formula & space group & system & functional & mean distance to the nearest neighbour [Å] & distance between the film's outermost nuclei [Å] & shortest distance between two atoms [Å] \\
\hline
intermetallic Pd$_4$AuIn (010) & #12 & 7.8 Å thick layer & r²SCAN & 2.769 & 5.857 & 2.753 \\
strontium technetium oxide (SrTcO$_3$) & #12 & (100) slab, 6.1 Å thick layer & HSE06 & 1.979 & 3.709 & 1.801 \\
hafnium ruthenium germanide (HfRu$_2$Ge) & #225 & (110) slab, 6.6 Å thick layer & r²SCAN & 2.622 & 4.483 & 2.562 \\
Co3AgCu3 & R3m & (11-20) surface, 5.1 Å film & r²SCAN & 2.411 & 4.557 & 2.302 \\